A Mn substitutional on C in 4H-silicon carbide (4H polytype, quasi-cubic (k) C site, charge +2, 3 unpaired electrons, Mn relaxed off the site, like an interstitial beside a vacancy, no free-carrier scattering, 1e20 defects/cm³) was studied in PBEsol (partly with r2SCAN force constants) + T-matrix and Boltzmann transport (remark: the same calculation in r2SCAN missed its lab check on dopants that give free carriers; the defect's scattering is probably a little low; leaves out scattering by the defect's spin or reorientation; from a small supercell, whose images affect the defect strongly), where its mean inverse phonon lifetime at 2 THz from defect-induced force-constant changes alone equals 1.0 ns⁻¹, its mean inverse phonon lifetime at 3 THz from defect-induced force-constant changes alone equals 11 ns⁻¹, its mean inverse phonon lifetime at 4 THz from defect-induced force-constant changes alone equals 150 ns⁻¹, its mean inverse phonon lifetime at 6 THz from defect-induced force-constant changes alone equals 110 ns⁻¹, its mean inverse phonon lifetime at 8 THz from defect-induced force-constant changes alone equals 170 ns⁻¹ and its mean inverse phonon lifetime at 12 THz from defect-induced force-constant changes alone equals 160 ns⁻¹.
Within rev-vdW-DF2, CH2NH adsorbed on Co/Si-terminated CoSi2(110) is found to have a nearest-neighbour C_ads–Si_surf distance of 1.94 angstrom, a nearest-neighbour N_ads–Si_surf distance of 1.73 angstrom, an adsorbate C–H bond length of 1.11 angstrom, an adsorbate C–N bond length of 1.45 angstrom and an adsorbate N–H bond length of 1.02 angstrom.
gaseous RuCl(OH) (name: chloro(hydroxo)ruthenium) was studied in ωB97M-V without VV10//ωB97X-D3(BJ), where its permanent dipole moment equals 2.42 D.
the clean Cu(111) surface after uptake of 9.1 H atoms/nm² (lateral cell area of 0.66 nm²) was studied in r2SCAN+rVV10 (remark: from a provisional projection), where its mean H-Cu ICOHP (added H bonded to 3 Cu, in an hcp hollow) equals -1.31 eV and its mean H-Cu bond order ICOBI (added H bonded to 3 Cu, in an hcp hollow) equals 0.17.
An O atom (bonded to 3 Ga; to 4 Ga without the defect; 2.62 Å from the defect) at interstitial H (charge -1; as H on metal; nearest metals Ga at 1.6 Å, Ga at 2.3 Å, Ga at 2.6 Å, Ga at 2.7 Å and Ga at 3.1 Å) in Ga2O3 in the amorphous phase was studied in r2SCAN meta-GGA (remark: such values missed their lab check; a learned potential made the glass; usually not the lowest form at this charge; includes a lasting rearrangement of the glass), where its C_Q(¹⁷O) equals 4.59 MHz and its electric field gradient asymmetry parameter equals 0.64.
Al8Mo3 (space group C2/m) (Al-rich by 0.2 at.%, β = 101°) was studied in RPBE + dilute-defect thermodynamics (remark: the same calculation in r2SCAN missed its lab check on diffusion in compounds; a lower path may exist), where its c-axis effective activation energy for diffusion mediated by Mo vacancies at 300 °C, E_f + Em equals 4.30 eV, its effective activation energy for diffusion along c via the Al antisite-vacancy pair at 300 °C (formation + migration) equals 5.09 eV, its effective activation energy for diffusion along c via the Mo antisite-vacancy pair at 300 °C (formation + migration) equals 7.03 eV, its Q2V,eff (∥ c, 300 °C), E_f,2V + Em,2V equals 5.42 eV and its c-axis effective activation energy for diffusion mediated by Mo interstitials at 300 °C, E_f + Em equals 7.20 eV.
Randomly placed Os atoms on Al sites in OsAl (space group Pm-3m) (Al-site fraction 12%, overall site fraction 6.1/100) was studied in LDA on PBEsol geometries (remark: run without spin, though such a defect may be magnetic), where its N(EF) equals 0.71 states/(eV atom).
a single Ir adatom on fcc Co(111) was studied in RPBE, where its nearest Co neighbor distance at the minimum-energy binding site equals 2.35 angstrom, its adatom height at the lowest-energy site, relative to the outermost atom of the clean surface equals 1.82 angstrom, its Bader charge in the ground-state adsorption site equals -0.45 e, its abs(μ_spin) on the adatom (Hirshfeld, lowest site) equals 1.45 μ_B and its energy in the hcp hollow less that in the fcc hollow equals -0.120 eV.
An O atom (neighbours Zn at 2.06 Å (which has 4 O), In at 2.07 Å (4 O), In at 2.09 Å (5 O)) in low-density non-crystalline InGaZnO4 (mass density 4.75 g/cm³) (pristine structure from quench run 4, 1 eV line broadening, absolute energy scale set by the measured peak of ZnO) was studied in r2SCAN with a full core hole (remark: such values missed their lab check; a learned potential made the glass), where its E_onset (O K-edge, σ = 0.25 Mb) equals 530.48 eV, its O K-edge absorption centroid position in the 528–548 eV window equals 538.38 eV, its X-ray absorption peak energy Ep (O K edge, 1st of 4 peaks) equals 532.7 eV, its energy of the 2nd of 4 peaks in the O K-edge XANES equals 539.2 eV, its O K-edge XANES peak position (peak 3 of 4) equals 541.7 eV and its O K-edge XANES peak energy (peak 4 of 4) equals 544.2 eV.
the gas-phase reaction WF6 + Si(OSiH3)3 → WF5 + SiF(OSiH3)3 (second reactant: a molecular model of an E′ centre, which is a threefold Si with an unpaired electron; surface modeled: silica) was studied in ωB97M-V//ωB97X-D3(BJ), where its Eckart tunneling correction factor for the highest transition state at 100 °C equals 1, its Eckart tunneling correction factor for the highest transition state at 200 °C equals 1, its Eckart tunneling correction factor for the highest transition state at 300 °C equals 1 and its Eckart tunneling correction factor for the highest transition state at 400 °C equals 1.
the aqueous cleavage of the Sn-O bond of Sn(OH)3-OZn(OH)(H2O)2 (a cluster model of an oxide of In, Ga, Zn or Sn, such as IGZO or ITO) by HF2⁻ (3 additional explicit waters, etchant concentration 1 mol/L, via initial coordination of the entering group to the metal) was studied in LC-ωPBE-D3(BJ)/SMD//B3LYP-D4 (remark: this method missed its lab check; includes the metal's uptake of water; the metal may hold too few waters; forms with a further bridge, which can be much lower, were left out), where its relative Gibbs energy of the pre-reactive complex (25 °C, separated reactants as zero) equals -75.0 kJ mol⁻¹, its activation free energy from the separated reactants to the first transition state (Sn–F bond formation) at 25 °C equals -60.2 kJ mol⁻¹, its free-energy difference at 25 °C (first intermediate, with the bond intact and a non-water entering group attached to the metal, minus separated reactants) equals -117.0 kJ mol⁻¹, its Gibbs free energy change at 25 °C from the separated reactants to the second intermediate, with the bond intact and a new non-water ligand on the metal center equals -74.2 kJ mol⁻¹, its Gibbs energy ΔG of the Sn–O bond-breaking transition state TS3 at 25 °C referenced to infinitely separated reactants equals -67.9 kJ mol⁻¹ and its relative Gibbs energy of the post-reaction complex (25 °C, separated reactants as zero) equals -114.6 kJ mol⁻¹.
AlN (space group P63mc) (wurtzite structure, under a constant hydrostatic pressure of 4 GPa, in tension along [0001], other stresses relaxed, stress and strain counted from the hydrostatic state) was studied in r2SCAN meta-GGA, where its true stress in tension at 1% strain equals 3.62 GPa, its true stress in tension at 2.5% strain equals 9.21 GPa, its true stress in tension at 5% strain equals 18.7 GPa, its true stress in tension at 7.5% strain equals 27.8 GPa, its true stress in tension at 10% strain equals 36.0 GPa and its true stress in tension at 12.5% strain equals 42.6 GPa.
The reaction Ru(PhEt)(Et-chd) → Ru(PhEt)* + Et-chd (Ru(PhEt)(Et-chd) = (1-ethyl-1,4-cyclohexadiene)(ethylbenzene)ruthenium) on β-Si3N4(0001) with surface group densities of 6.0 nm⁻² (OH) and 6.0 nm⁻² (NH) (lateral cell area: 1.50 nm²) was studied in HSE06-D3(BJ)//r2SCAN+rVV10 (remark: not checked against measurements; the slab has a lower form), where its reaction energy to the fully separated products, referenced to the separated reactants equals 2.06 eV.
Within PBEsol ΔSCF on r2SCAN+rVV10 geometries, a surface Zr atom (bonded to 6 O, and to O of the adsorbate; 1.1 Å below the adsorbate-free surface's top heavy atom; one of 2 alike) beside the adsorbed product of the step MoO2Cl2 → MoO2Cl* + Cl* on bare monoclinic-phase ZrO2 (-111) substrate (areal coverage of 0.75 per square nanometer) (remark: its lab check passed, but had no case like this; the product may have lower forms; less sure for a transition metal in a compound) is found to have a zirconium 3d5/2 core-electron binding energy shift (ΔCEBE) from the same level in the substrate of -0.09 eV.
Within r2SCAN ΔSCF, C_{O}–V_{O} in monoclinic hafnium oxide (charge 0, on the O site with 3 Hf at 2.04 to 2.14 Å and the O site with 4 Hf at 2.14 to 2.25 Å, atom: C with 4 Hf at 2.08 to 2.24 Å and 1 O at 2.69 Å, part of the defect) (remark: such values missed their lab check) is found to have a ΔEB(C 1s) relative to C_i (q = +4) of -11.43 eV, an initial-state C 1s binding-energy shift with respect to the C interstitial with charge +4 of -9.89 eV and a final-state relaxation contribution to the C 1s BE shift (reference: C interstitial at charge +4) of -1.54 eV.
Within ωB97X-D3(BJ), gaseous IrOF2⁻ (triplet, anion of: difluorooxoiridium) is found to have a Hirshfeld charge on Ir of 0.12 e, a Hirshfeld charge on O of -0.41 e, a Hirshfeld net atomic charge on each fluorine of -0.36 e, a Hirshfeld Nα − Nβ for the Ir atom of 1.40, a Hirshfeld Nα − Nβ for the O atom of 0.39 and a per-atom F Hirshfeld spin population of 0.10.